Computed values

r2SCAN+rVV10 predicts that the reaction Hf(MeCp)2Me2 → Hf(MeCp)Me2* + MeCp* (Hf(MeCp)2Me2 = dimethylbis(methylcyclopentadienyl)hafnium) on bare Cu(111) (1.48 nm² cell) (remark: the saddle may be that of another motion) has a Hf-C interatomic distance at the TS geometry (min. of 5 bonds broken in the reaction) of 2.45 Å, a longest hafnium–carbon distance in the transition state among the 5 such bonds broken in the reaction of 4.51 Å and a lower limit of the transition-state imaginary frequency of 24 1/cm.